1. SnPbSi₁₄ [P4̄2m, No. 111]: GFN1-xTB (tight binding) frequency of the lowest Γ-point optical mode (negative values denote imaginary frequencies) 54.30 1/cm
2. TaS2 [P-3m1], on the lattice of HfS2: r2SCAN+rVV10 frequency of the lowest Γ-point optical mode (negative values denote imaginary frequencies) 118.0 1/cm
3. PdMg₄ [Ccce, No. 68]: PBEsol frequency of the lowest Γ-point optical mode (negative values denote imaginary frequencies) 34.86 1/cm
4. Na2PtH6 [Fm-3m], +2% biaxial strain in the (001) plane: PBEsol frequency of the lowest Γ-point optical mode (negative values denote imaginary frequencies) 130.6 1/cm, average high-frequency dielectric constant 3.372, static refractive index n(0) averaged over directions 1.836, birefringence (ne − no) 0.001